DFT results

r2SCAN meta-GGA predicts that body-centered cubic metallic lithium (remark: not checked against measurements) has a percentage Li s character of the projected density of states at the Fermi level of 72 % and a Li p-orbital share of the PDOS at E_F of 28 %.
r2SCAN meta-GGA predicts that ScRuSi (space group Pnma) (remark: not checked against measurements) has a percentage Sc s character of the projected density of states at the Fermi level of 1 %, a Sc p-orbital share of the PDOS at E_F of 2 %, a Sc d-orbital share of the PDOS at E_F of 37 %, a percentage Ru s character of the projected density of states at the Fermi level of 1 %, a Ru p-orbital share of the PDOS at E_F of 3 % and a Ru d-orbital share of the PDOS at E_F of 33 %.
r2SCAN meta-GGA predicts that orthorhombic elemental gallium (space group No. 63) (remark: not checked against measurements; the lattice has imaginary phonons at 295 K in one or more functionals) has a percentage Ga s character of the projected density of states at the Fermi level of 26 %, a Ga p-orbital share of the PDOS at E_F of 72 % and a Ga d-orbital share of the PDOS at E_F of 2 %.
r2SCAN meta-GGA predicts that CsCl-type ScRu (remark: not checked against measurements) has a percentage Sc s character of the projected density of states at the Fermi level of 9 %, a Sc p-orbital share of the PDOS at E_F of 2 %, a Sc d-orbital share of the PDOS at E_F of 27 %, a percentage Ru s character of the projected density of states at the Fermi level of 4 %, a Ru p-orbital share of the PDOS at E_F of 4 % and a Ru d-orbital share of the PDOS at E_F of 53 %.
r2SCAN meta-GGA gives tetragonal CaNi2Si2 (space group No. 139) (remark: not checked against measurements) a percentage Si s character of the projected density of states at the Fermi level of 3 %, a Si p-orbital share of the PDOS at E_F of 35 % and a Si d-orbital share of the PDOS at E_F of 1 %.
r2SCAN meta-GGA gives ScRu3C (space group Pm-3m) (remark: not checked against measurements) a C p-orbital share of the PDOS at E_F of 2 %.
r2SCAN meta-GGA gives orthorhombic YPd (space group No. 63) (remark: not checked against measurements) a percentage Y s character of the projected density of states at the Fermi level of 11 %, an Y p-orbital share of the PDOS at E_F of 4 %, an Y d-orbital share of the PDOS at E_F of 63 %, a percentage Pd s character of the projected density of states at the Fermi level of 5 %, a Pd p-orbital share of the PDOS at E_F of 7 % and a Pd d-orbital share of the PDOS at E_F of 10 %.
r2SCAN meta-GGA predicts that cubic LiAg2Ge (space group No. 225) (remark: not checked against measurements) has a percentage Li s character of the projected density of states at the Fermi level of 2 %, a Li p-orbital share of the PDOS at E_F of 2 %, a percentage Ag s character of the projected density of states at the Fermi level of 10 %, an Ag p-orbital share of the PDOS at E_F of 7 %, an Ag d-orbital share of the PDOS at E_F of 15 % and a percentage Ge s character of the projected density of states at the Fermi level of 6 %.
r2SCAN meta-GGA predicts that orthorhombic TiNi2Cu (space group No. 59) (with the a axis shorter than b) (remark: not checked against measurements) has a percentage Ti s character of the projected density of states at the Fermi level of 2 %, a Ti p-orbital share of the PDOS at E_F of 1 %, a Ti d-orbital share of the PDOS at E_F of 36 %, a percentage Ni s character of the projected density of states at the Fermi level of 6 %, a Ni p-orbital share of the PDOS at E_F of 6 % and a Ni d-orbital share of the PDOS at E_F of 35 %.
r2SCAN meta-GGA predicts that MnP-type nickel monosilicide (space group No. 62) (remark: not checked against measurements) has a percentage Ni s character of the projected density of states at the Fermi level of 1 %, a Ni p-orbital share of the PDOS at E_F of 3 %, a Ni d-orbital share of the PDOS at E_F of 50 %, a percentage Si s character of the projected density of states at the Fermi level of 9 %, a Si p-orbital share of the PDOS at E_F of 35 % and a Si d-orbital share of the PDOS at E_F of 1 %.
r2SCAN meta-GGA predicts that B1 niobium(IV) carbide (remark: not checked against measurements) has a percentage Nb s character of the projected density of states at the Fermi level of 1 %, a Nb d-orbital share of the PDOS at E_F of 75 %, a percentage C s character of the projected density of states at the Fermi level of 2 % and a C p-orbital share of the PDOS at E_F of 23 %.
r2SCAN meta-GGA predicts that tetragonal CaCu2Ge2 (space group No. 139) (remark: not checked against measurements) has a percentage Ca s character of the projected density of states at the Fermi level of 2 %, a Ca p-orbital share of the PDOS at E_F of 1 %, a Ca d-orbital share of the PDOS at E_F of 7 %, a percentage Cu s character of the projected density of states at the Fermi level of 3 %, a Cu p-orbital share of the PDOS at E_F of 5 % and a Cu d-orbital share of the PDOS at E_F of 19 %.